Calculated properties

We ran r²SCAN on Ni_Al at the (211) twin boundary in θ-CuAl₂ (1.36 at/nm² of solute) (remark: may include another fault beside the boundary) and found that its minimum Ni-Al distance is 2.46 Å, its minimum Ni-Cu distance is 2.49 Å and its change in grain boundary normal expansion with respect to the clean boundary is -0.05 Å.
When an O atom (bonded to 3 Ga; 3.76 Å from the defect) at an O vacancy (charge +2; the missing O was bonded to 3 Ga; nearest metals Ga at 1.7 Å, Ga at 2.1 Å, Ga at 2.8 Å, Ga at 3.1 Å and Ga at 3.6 Å) in Ga₂O₃ in the amorphous state is calculated with HSE06 on r²SCAN geometries (remark: such values missed their lab check; a learned potential made the glass; includes a lasting rearrangement of the glass), the electric quadrupole coupling constant C_Q of the O-17 nucleus is 5.33 MHz.
We ran HSE06 ΔSCF on r²SCAN+rVV10 geometries on a Cl atom (in ClH2Si; bonded to Si) of reacted SiH2Cl2 (split into ClH2Si (on N) and Cl (on Si)) on pristine β-Si₃N₄(101̄0) (θ = 0.76 nm⁻²) (remark: not checked against measurements; other products may be lower) and found that its Cl 2p3/2 XPS chemical shift referenced to the Cl atom bonded to Si in the free SiH₂Cl₂ molecule is -1.02 eV.
When an O atom (neighbours Ga at 1.88 Å (which has 4 O), In at 2.13 Å (5 O), In at 2.17 Å (6 O); 2.78 Å from the defect) at an O vacancy (charge +2; the missing O was bonded to 2 In, 1 Ga and 1 Zn; nearest metals In at 2.0 Å, Zn at 2.0 Å, In at 2.4 Å, Ga at 2.6 Å and Ga at 3.6 Å) in amorphous In-Ga-Zn oxide (In:Ga:Zn = 2:3:1) (1 eV broadening, energy scale calibrated to ZnO's measured peak) is calculated with LAK with a full core hole on r²SCAN geometries (remark: not checked against measurements; a learned potential made the glass), the σ_peak (O K-edge absorption, 1st of 4 peaks) is 0.84 Mb, the cross section at the 2nd of 4 maxima in the O K-edge NEXAFS is 0.77 Mb, the oxygen K-edge X-ray absorption cross section at peak 3 of 4 is 0.75 Mb and the photoabsorption cross-section σ at O K-edge peak 4 of 4 is 0.39 Mb.
We ran HSE on a germanium–zinc defect pair (Ge_Al–Zn_Al) in corundum (Al₂O₃) (charge -1, spin 1/2, about C3 symmetry, nucleus: Al with 6 O at 1.83 to 2.00 Å, 3.46 Å from the atom with the most spin, mean of 3 alike) (remark: this charge is never the stable one; the isotropic part lacks core polarization) and found that its smallest-magnitude principal value of the ²⁷Al hyperfine tensor is 6.28 MHz, its aluminum-27 A-tensor principal value ranked second by magnitude is 6.72 MHz and its aluminum-27 A-tensor principal value with the largest magnitude is 8.32 MHz.
When rock salt GaN with Be on 4.17% of the cation sites and Ti on 4.17% of the cation sites (stress-free, one quasi-random Ga44Be2Ti2N48 cell) is calculated with DFT-LDA (remark: the same calculation in HSE06 missed its lab check), the computed band gap Eg (counting any defect levels) is 0.85 eV.
We ran r²SCAN+rVV10 on rev-vdW-DF2 geometries on an ordered monolayer of the carboxylic acid C7H6O2 (R-COOH → RCOO* + ½ H2, R = phenyl) on uncoated NiAl(110) substrate (4.33 molecules/nm², 2 per cell) (remark: this kind of calculation missed its lab check; such changes were mostly too negative) and found that its ΔΦ is -2.15 eV.
We ran DD-r²SCAN on a scandium–carbon defect pair (Sc_Si–Cᵢ) in 4H-SiC (Si(k) site, total magnetization 0 μ_B (q = +1) and 1 μ_B (q = 0)) (remark: such values missed their lab check) and found that its relaxation energy in charge state +1, from the equilibrium geometry of charge state 0 is 0.74 eV, its HR factor, q = +1, starting at the q = 0 geometry is 18, its effective vibrational energy ħΩ of the charge +1 state along the +1/0 configuration coordinate is 38 meV, its relaxation energy in charge state 0, from the equilibrium geometry of charge state +1 is 0.71 eV, its HR factor, q = 0, starting at the q = +1 geometry is 14 and its effective vibrational energy ħΩ of the charge 0 state along the +1/0 configuration coordinate is 45 meV.
When an O atom (bonded to 1 In and 2 Zn; 2.86 Å from the defect) at interstitial H (charge +1; as a hydroxyl; nearest metals Zn at 2.4 Å, In at 2.7 Å, In at 2.7 Å, Zn at 2.9 Å and Zn at 3.0 Å) in amorphous multicomponent oxide with In, Ga and Zn cations in a mole ratio of 2:1:3 is calculated with r²SCAN (remark: such values missed their lab check; a learned potential made the glass), the electric quadrupole coupling constant C_Q of the O-17 nucleus is 5.05 MHz and the asymmetry parameter of the nuclear quadrupole interaction is 0.45.
We ran harmonic transition-state theory on r²SCAN+rVV10//rev-vdW-DF2 on the reaction Rh(EtCp)(cod)* + O* → Rh(cyclo[CCH2CH2CHCHCH2CH2CH])(EtCp)* + OH* on Rh(211) (cod: 1,5-cyclooctadiene) (remark: the same calculation in rev-vdW-DF2 missed its lab check on barriers; an adsorbate's ring lies on the surface, and has nearly left its metal; the slab's lower magnetic state isn't used) and found that its base-10 logarithm of the per-site forward rate constant in s⁻¹ at 200 °C and unit coverages is 5.7, its base-10 logarithm of the per-site forward rate constant in s⁻¹ at 300 °C and unit coverages is 7.0, its base-10 logarithm of the per-site forward rate constant in s⁻¹ at 400 °C and unit coverages is 7.9 and its log₁₀(k_−1/s⁻¹), reverse step, per site with θ = 1 for each reacting adsorbate, T = 300 °C is 1.7.
We ran optB86b-vdW on r²SCAN geometries on manganese interstitial migration in W₂C (P3̄1m) and found that its local magnetic moment on Mn in the transition state is 0.84 Bohr magnetons.
We ran r²SCAN+rVV10 on r²SCAN geometries on the recoil ejection of Cu from the surface of clean Cu(111) surface after addition of 4.6 F/nm² (Cu kicked along the outward surface normal, bonded to the surface by 9 Cu-Cu and 1 Cu-F bonds, 1.45 Å beneath the topmost atom, 0.66 nm² supercell, T = 0 K) (remark: the same calculation in r2SCAN missed its lab check on differences between elements' cohesive energies) and found that its energy required to fully detach neutral Cu without re-optimisation of any atomic positions is 4.85 eV.